DFT results

Crystal; Space group; Theory; Δ_SC (no 4f moments) [meV]; Superconducting penetration depth λ_L (4f moments omitted) [nm]; ξ (no 4f moments) [nm]; Phonon-enhanced Sommerfeld coefficient [mJ/(K² mol of formula units)]; Density of states at the Fermi level for both spins [per eV per atom]; Unscreened plasma frequency [eV]
Er4 Rh7 Sb6; No. 229; r²SCAN; 0.096; 91; 500; 27; 0.46; 2.6